According to r2SCAN+D3(BJ)-ATM, an As-for-N substitution (As_N) (site 2 of 2) in Zn3N2 (zinc nitride) (Ia-3) (substituted fraction x = 1/16) has a substitution energy of 1.11 eV.
According to SevenNet-l3i5+D3(BJ) (machine-learned potential), Cl substituting for O in SrRu2O6 (P-31m) (1 in 18) (remark: doubtful: the cells may differ in a second way, such as a distortion that only some of them made, so their differences needn't come from the stated change) has a substitution energy of 0.80 eV.
At the DFT (PBEsol) level, Sn substituting for Au in L10 AuCu (P4/mmm) (1 in 16) (remark: doubtful: two programs disagree under PBEsol) shows a substitution energy of 0.18 eV.
At the DFT (PBEsol) level, W substituting for Cu in stannite Cu2CdSnSe4 (I-42m) (1 in 8) shows a substitution energy of 3.08 eV.
At the N12 level, a Zn-for-Al substitution (Zn_Al) in Cu2AlBS4 (I-4) (substituted fraction x = 1/4) shows a substitution energy of 1.26 eV.
At the DFT (PBEsol) level, a Nb-for-Sn substitution (Nb_Sn) in Ba3Sn2O7 (I4/mmm) (substituted fraction x = 1/4) shows a substitution energy of -2.75 eV.
At the DFT (PBEsol) level, a Sc-for-Sr substitution (Sc_Sr) (site 1 of 2) in BaSr2Cu (R3m) (substituted fraction x = 1/14) shows a substitution energy of 0.65 eV.
According to r2SCAN meta-GGA, a Nb-for-Ta substitution (Nb_Ta) in β-lithium orthotantalate (substituted fraction x = 1/4) (remark: doubtful) has a substitution energy of 0.67 eV.
At the DFT (PBEsol) level, Zr substituting for Ti in TiCo2Pt (P42/mmc) (1 in 8) shows a substitution energy of 0.29 eV.
At the HSE06 hybrid DFT level, W substituting for Pt (site 3 of 3) in Pt3Al (P4/mbm) (1 in 24) shows a substitution energy of 1.29 eV.
At the r2SCAN meta-GGA level, an Al-for-Ti substitution (Al_Ti) in δ-titanium nitride (substituted fraction x = 1/16) shows a substitution energy of 1.49 eV.
According to r2SCAN-L, a Ga-for-B substitution (Ga_B) (next to 3 As and 1 P) in In3B3P5As (P3m1) (substituted fraction x = 1/9) (remark: doubtful: it includes the strain energy of another functional's geometry) has a substitution energy of -1.34 eV.
At the r2SCAN meta-GGA level, In substituting for Sn in VPd9Sn2 (P4/mmm) (1 in 4) shows a substitution energy of -0.11 eV.
According to HSE06 hybrid DFT, a Sn-for-Bi substitution (Sn_Bi) in Sr3BiO6 (R-3) (substituted fraction x = 1/4) (remark: doubtful: it includes the strain energy of another functional's geometry) has a substitution energy of 0.06 eV.
At the PET-OMat-S (machine-learned potential) level, a Ge-for-As substitution (Ge_As) (site 3 of 3) in In8P4As3Sb (P3m1) (substituted fraction x = 1/9) shows a substitution energy of 1.07 eV.
At the r2SCAN meta-GGA level, an Al-for-Si substitution (Al_Si) (9-fold site) in ZrTaIr2Si2 (P21/m) (substituted fraction x = 1/8) shows a substitution energy of 0.78 eV.
According to PET-OMat-S (machine-learned potential), a Ta-for-Ti substitution (Ta_Ti) (15-fold site) in Ti2Nb4Co7 (R3m) (substituted fraction x = 1/8) has a substitution energy of 0.06 eV.
At the HSE06 hybrid DFT level, a Hg-for-Ga substitution (Hg_Ga) in Cu2Ga2SeTe3 (C2) (substituted fraction x = 1/8) shows a substitution energy of 1.30 eV.
At the HSE06 hybrid DFT level, a C-for-O substitution (C_O) (next to 4 Y) in Y2Mo2O7 (I41/amd) (substituted fraction x = 1/28) (remark: doubtful: it includes the strain energy of another functional's geometry) shows a substitution energy of 8.97 eV.
According to PBEsol+D3, Pb substituting for Na (site 1 of 2) in KNa2SbCl6 (R3) (1 in 8) (remark: doubtful: it includes the strain energy of another functional's geometry) has a substitution energy of 3.33 eV.
At the MS0 level, a S-for-P substitution (S_P) in CoPSe (cobalt phosphoselenide) (Pca21) (substituted fraction x = 1/8) (remark: doubtful: it includes the strain energy of another functional's geometry) shows a substitution energy of 0.79 eV.
At the HSE06 hybrid DFT level, an Ag-for-Au substitution (Ag_Au) in Fr4AuBr3 (Cmmm) (substituted fraction x = 1/4) shows a substitution energy of 0.79 eV.
At the DFT-LDA level, a Sb-for-Cd substitution (Sb_Cd) in CdSnZn2Te4 (I-4) (substituted fraction x = 1/4) (remark: doubtful: it includes the strain energy of another functional's geometry) shows a substitution energy of 1.85 eV.
According to DFT-LDA, a Na-for-Nb substitution (Na_Nb) in rock-salt niobium monocarbide (substituted fraction x = 1/16) (remark: doubtful: it includes the strain energy of another functional's geometry) has a substitution energy of 4.26 eV.